Calculated properties

compound, symmetry, system, functional, remark, result
amorphous Si2N2O, -, "reaction Si-N + H2 → Si-H + H-N of one molecule with one Si-N bond, at one 1.77 Å bond picked for a low transition state, with the attacked Si bonded to 4 N, and the leaving N to 3 Si at angles of 120° and 132° to the bond", r2SCAN+rVV10, not checked against measurements; a learned potential made the glass, reactant complex energy with respect to the isolated molecule and the empty glass 0.54 eV
a 2-atom Mo cluster on bare monoclinic HfO2(-111), -, "lowest form found, unreacted with the surface", PBEsol, the same calculation in r2SCAN+rVV10 missed its lab check, "E/atom above the bulk metal 3.37 eV; per-atom atomization energy of the supported cluster, to free atoms and the bare surface 3.75 eV"
Zn in place of one Al atom in the top plane of the Al/Co-terminated CoAl(110) surface, -, -, rev-vdW-DF2, -, Zn height above the topmost atoms of the clean surface 0.07 Å; Zn displacement from the ideal lattice site 0.07 Å; shortest Zn–Co distance 2.49 Å; shortest Zn–Al distance 2.82 Å; Bader charge of the zinc atom 0.06 e; largest host-lattice atomic displacement u_max 0.02 Å
F-43m SiGe host with indium incorporated at 0.926% of the silicon lattice positions (2.2×10²⁰ cm⁻³), -, "ordered-alloy model without spin-orbit coupling, periodic arrangement of neutral dopant atoms, undoped bulk r2SCAN cell dimensions", TASK on r2SCAN geometries, not checked against measurements, impurity scattering potential for holes (rms matrix element times cell volume) at q = 0.38 Å⁻¹ and 0.14 eV from the valence band edge 170 eV Å³
non-crystalline In–Ga–Zn oxide with [In]:[Ga]:[Zn] = 2:3:1, -, "O atom (bonded to 2 In and 1 Ga; 3.06 Å from the defect) at an O vacancy holding one H (charge -1; as H on metal; the missing O was bonded to 2 In and 1 Ga; nearest metals Ga at 1.8 Å, In at 2.2 Å, In at 2.2 Å, Ga at 3.4 Å and In at 3.5 Å)", LAK on r2SCAN geometries, "such values missed their lab check; a learned potential made the glass; it may ionize in a larger cell; metals trap two of the electrons, and in HSE06 such forms are almost never as stable as charge +1; includes a lasting rearrangement of the glass", NQCC C_Q for ¹⁷O 3.59 MHz
bcc molybdenum (110) junction with a 3-atomic-plane Ta-terminated rock-salt TaN(111) liner, -, "films in order from the bottom, supercell of 6/5/6 surface cells, strained ≤ 0.9% to match, close-packed rows of each film at 19° then 19° to those of the film below", PBEsol + Landauer transport, the same calculation in r2SCAN missed its lab check on sharp joins of pure metals; an idealized interface, specific resistance 1.57 fΩ m²; mean electron reflectance 65.8 %; Landauer conductance divided by cross-sectional area 0.4185 ×10¹⁵ S/m²
monoclinic HfO2(010) sandwiched between W(110) electrodes with 5.6 additional O atoms/nm², -, O atom (bonded to 2 Hf at 2.09 to 2.21 Å and 2 W at 2.17 to 2.23 Å; 1.8 Å into the monoclinic HfO2(010) from the electrode's outer plane) in a stack, r2SCAN ΔSCF, atoms' shifts narrowly missed their lab check; one small model of the interface; the oxide's binding energies are probably too high, "O 1s XPS peak position in binding energy (EF = 0, calibrated to one measured peak) 530.96 eV"
intermediate in the gas-phase protonolysis reaction Rh(CH2CHCH2)(CO)2 + HI → RhI(CO)2 + CH3CHCH2, -, "singlet, of the bonds the reaction breaks or makes it has only Rh-C (old) and Rh-I (new)", PW6B95-D3(BJ)//ωB97X-D3(BJ), not checked against measurements, enthalpy at 298 K with respect to the infinitely separated reactants -25.4 kJ/mol
electron-impact cracking of CH2Cl2 gas to CH2Cl⁺ + Cl + 2e⁻, -, -, r2SCAN-D4//ωB97X-D3(BJ), -, minimum energy thermochemically required for the reaction at 0 K 12.12 eV
non-crystalline In–Ga–Zn oxide with [In]:[Ga]:[Zn] = 1:1:2, -, "O atom (bonded to 2 In, 1 Ga and 1 Zn at 1.78 to 2.31 Å), non-defective cell, melt-quench realization 6", r2SCAN, such values missed their lab check; a learned potential made the glass, NQCC C_Q for ¹⁷O -3.38 MHz; asymmetry ηQ of the quadrupole coupling tensor 0.13
amorphous Al2O3 with 7.2 OH per nm², -, "reaction O-H* + MoCl5 → O-MoCl4* + HCl at a full inhibitor layer of methanesulfonic acid (bound by MeSO3H + OH* → CH3SO3* + H2O; 3.6 per nm²), 1.11 nm² cell, gas at 10 Pa", transition-state theory on optB88-vdW//r2SCAN+rVV10, "not checked against measurements; a surface atom is drawn up, over an unknown barrier; an unconfirmed saddle; one patch of a glass that a learned potential made; other bonds change too; the slab has a lower form; with estimated vibrations", "log10(net TOF / s⁻¹) at 250 °C, without competing reactions -9.1; log10(net TOF / s⁻¹) at 400 °C, without competing reactions -7.6; log10(net TOF / s⁻¹) at 550 °C, without competing reactions -6.6"
"e + GaCl2(OCH2CF3) → OCH2CF3 + GaCl2+ + 2e (dissociative ionization, gas phase)", -, -, B2GP-PLYP-D3(BJ)//ωB97X-D3(BJ), not checked against measurements, minimum energy thermochemically required for the reaction at 0 K 11.97 eV
gaseous trimethyl(methylcyclopentadienyl)platinum (Pt(MeCp)Me3), -, "Pt atom (bonded to 8 C), free gas-phase molecule", RPBE ΔSCF on r2SCAN+rVV10 geometries, "its lab check passed, but lacked some of these elements; its calibration, in a metal, may not carry over; less sure for a transition metal in a compound", "Pt 4f7/2 binding energy (referenced to the vacuum level, calibrated to one measured line) 78.72 eV"
adsorbate-free Cu (111) facet, -, "Cl atom (in ClIn; bonded to In) of reacted InCl3 (split into ClIn (on Cu) and 2 × Cl (on Cu)), surface coverage 1.14 nm⁻²", r2SCAN+rVV10, other products may be lower, d_Cl-In 2.32 Å; vertical distance above the highest heavy atom of the adsorbate-free surface 4.4 Å
Mo(110) (clean surface), -, "ordered monolayer of the alcohol C18H38O (R-OH → RO* + ½ H2, R = octadecyl), Γ = 4.77 molecules nm⁻², 1/cell", rev-vdW-DF2, this kind of calculation missed its lab check, "SAM thickness (uncoated surface's top atom to molecules' top atom, H atoms excluded) 20.7 Å"
aluminium nitride, -, "substitutional P on the N site (PN), charge +3, spin 1/2, about C1 symmetry, nucleus: N with 4 Al at 1.83 to 1.91 Å, 3.19 Å from the atom with the most spin, mean of 2 alike", r2SCAN on HSE06 geometries, "a lower, rearranged state exists; in a test radical the isotropic part was over 25% off the all-electron value", isotropic hyperfine parameter A_iso of ¹⁴N 10.2 MHz; dipolar hyperfine coupling T of ¹⁴N (A∥ = A_iso + 2T) 4.26 MHz
"Si(100) (2×1) surface with two H per dimer, one on each dimer atom", -, "reaction Si-H* + SiMe3(NMe2) → Si-SiMe3* + HNMe2 (ligand exchange on a hydrogen-ended surface), periodic surface cell, 1.18 nm²", ωB97M-V//r2SCAN+rVV10 with a CCSD(T) cluster correction, not checked against measurements, "activation energy with respect to the adsorbed reactant 1.27 eV; transition state energy with respect to the isolated reactants 0.77 eV; Ea,rev (from adsorbed products) 1.04 eV; energetic span δE, max(Ej − Ei) with state j after state i, desorption included 1.27 eV"
O in-diffusion at Al-terminated Al3Ta(110), -, "most weakly bound atom of a 10.0 atoms/nm² O adlayer (7 per cell), the rest remaining adsorbed, from its most stable subsurface site within 2.15 Å of the surface to its most stable site at a depth of 2.15–5 Å", rev-vdW-DF2, "not checked against measurements; metastable, as a structure with another adatom moved lies over 1 eV lower", overall activation barrier Ea (not ZPE-corrected) 1.98 eV; ΔE_ZPE (transition state minus initial state) -0.01 eV; pre-exp. factor (300 °C) 5.1e+12 s⁻¹
free-standing (111) slab of polar orthorhombic (Pca21) Hf0.5Zr0.5O2 with 5 cation layers, -, "polar axis along c, alternating Hf and Zr planes, 1 NH3 adsorbed per 45 Å² surface cell on each side", r2SCAN+rVV10, not checked against measurements, mean cation–O bond length for 4-coordinate O on the positively polarized surface 2.18 Å; average q_Bader of O bound to 4 cations (P+ face) -1.35 e
gas-phase dissociative ionization e⁻ + V(NMe2)2 → V(NMe2) + NMe2⁺ + 2 e⁻, -, -, ωB97M-V//ωB97X-D3(BJ), "not checked against measurements; a ground state's spin is unsure; the ion is taken intact, though it has a lower isomer", minimum energy thermochemically required for the reaction at 0 K 11.98 eV
fluorinated silica glass (SiOF) at 7 at.% F (simulated as Si36F8O68), -, "reaction Si-O + HCl → Si-Cl + H-O of one molecule with one Si-O bond, at one 1.62 Å bond picked for a low product, with the attacked Si bonded to 1 F and 3 O, and the leaving O to 2 Si at an angle of 135° to the bond", PBE0-D3(BJ) on r2SCAN+rVV10 geometries, the same calculation in r2SCAN+rVV10 missed its lab check on reaction energies; the glass is a bond-switching model, energy of the product minus that of the free molecule plus the empty glass -0.22 eV
reaction TeI2(g) → TeI(g) + I(g), -, -, r2SCAN-D4//ωB97X-D3(BJ), not checked against measurements, bond dissociation energy at 0 K 1.50 eV
electron-impact cracking of WOCl gas to WO⁺ + Cl + 2e⁻, -, -, PBE0-D3(BJ)//ωB97X-D3(BJ), not checked against measurements, minimum energy thermochemically required for the reaction at 0 K 12.45 eV
rutile TiO2 with 2 Al for Ti and 1 O vacancy in 16 formula units, -, "lowest arrangement found, (110) film clamped to the lattice of IrO2, space group Cm", r2SCAN+rVV10, not checked against measurements; the rutile cell can't hold a distortion that may lower it; for one orientation of the dopants, mean Al–X distance (X = bonded atom) 1.923 Å; shortest bond distance involving aluminum 1.869 Å; ECN of Al 5.9; maximum Al displacement from the ideal position 0.08 Å; mean Ti–X distance (X = bonded atom) 1.930 Å; shortest bond distance involving titanium 1.751 Å
hydroxylated rutile SnO2(110) with 4.7 terminal OH and 4.7 μ-OH per nm², -, "reaction OH* + CF3COOH → O2CCF3* + H2O (surface group's replacement), periodic surface cell, 1.29 nm²", ωB97M-V//r2SCAN+rVV10, not checked against measurements; sensitive to the slab's thickness, "binding energy before reaction (negative if bound) -0.82 eV; energy of the separated products relative to the separated reactants -0.19 eV; overall reaction energy at the best site found, separated reactants to separated products -0.43 eV; reaction energy from separated reactants to adsorbed products, before desorption -0.83 eV; E_des of the gaseous product 0.65 eV"
"As-substituted 2H-WS2 (P63/mmc, 1% of S replaced, N_As = 3.7×10²⁰ cm⁻³)", -, "bulk layered host at its undoped r2SCAN+rVV10 lattice constants, regularly spaced neutral dopants, without spin-orbit effects", LAK on r2SCAN+rVV10 geometries, not checked against measurements, "depth of the Fermi level below the VBM (pristine host, same hole density, compensating jellium) 0.277 eV"
gas-phase dissociation tBu-dad → (CH3)3CNCH + (CH3)3CNCH, -, "parent molecule: 1,4-di-tert-butyl-1,4-diazabutadiene", ωB97M-V//ωB97X-D3(BJ), not checked against measurements, bond dissociation energy at 0 K 3.80 eV
"H2O* → OH* + H* on O-precovered, Si-terminated tetragonal MoSi2(112) (12.1 O/nm²)", -, cell cross-section 1.24 nm^2, optB88-vdW//rev-vdW-DF2, the same calculation in rev-vdW-DF2 missed its lab check on clean surfaces' barriers; the surface itself rearranges; the layer has a lower arrangement that the search missed; may include a further rebuilding of the surface, activation barrier relative to the adsorbed reactant 0.74 eV
gas-phase reaction SiH2Br2 + HF → SiH2FBr + HBr, -, -, ωB97M(2)//PBE0-D3(BJ), -, "reaction enthalpy change, ΔH_rxn (298 K) -45.3 kJ/mol"
"InGaZnO4 (amorphous, quench rate = 270 K/ps)", -, "O atom (neighbours Ga at 1.83 Å (which has 4 O), Zn at 1.83 Å (3 O), Zn at 1.94 Å (4 O); 2.72 Å from the defect) at an O vacancy holding one H (charge -1; as H on metal; the missing O was bonded to 1 In, 1 Ga and 2 Zn; nearest metals Ga at 1.9 Å, Zn at 2.4 Å, Zn at 2.5 Å, In at 2.9 Å and Ga at 3.4 Å)", r2SCAN, "not checked against measurements; a learned potential made the glass; it may ionize in a larger cell; metals trap two of the electrons, and in HSE06 such forms are almost never as stable as charge +1; without the cell's charged background, about 0.2 eV higher per unit of positive charge; with the core hole its sign may differ", initial-state chemical shift of the O 1s binding energy from its mean in the defect-free film 0.39 eV; initial-state O 1s core-level binding energy shift relative to the same atom in the defect-free structure -0.44 eV
Ga on Mo's site in free-standing monolayer 2H-MoS2, -, -, dielectric-dependent range-separated hybrid r2SCAN, -, charge state with the lowest formation energy at midgap EF 0.00 e; highest stable charge state 1 e; lower limit of the stable charge-state range -2 e
rutile titanium(IV) oxide, No. 136, "substitutional F on the O site (FO), charge 0, spin 1/2, about Cs symmetry, nucleus: Ti with 6 O at 1.92 to 2.00 Å, 3.5 Å from the atom with the most spin", r2SCAN on HSE06 geometries, "hardly checked against measurements for such a metal; much of the isotropic part may be the PAW potential's error; the orbital term is left out, and may be large; in a test radical the isotropic part was over 25% off the all-electron value", ⁴⁷Ti isotropic hyperfine coupling constant -2.95 MHz